DFT results

reaction N2H4* → 2 NH2* on Ru(0001) precovered with 0.6 cymene per nm², 1.59 nm² cell, cymene: p-cymene; RPBE//rev-vdW-DF2 (remark: not checked against measurements); reaction energy (each species adsorbed separately) -1.73 eV